Calculations on a threefold-coordinated Si with two C and one O neighbours near the SiO₂/3C-SiC(001) interface (0.7 Å into the 3C-SiC from interface 1, total charge 0, reaction: Si• + H2 → Si-H + H) with hybrid DFT (HSE06) (remark: one path at one site in one model; this method missed its lab check) yield an EIS relative to neutral DB + H₂(g) of 0.32 eV, a ΔETS vs. DB⁰ + H₂(g) of 1.02 eV, a formation energy of the final state from the neutral dangling bond and gas-phase H₂ of 0.96 eV and a total-energy change from separated reactants to separated products of 0.76 eV.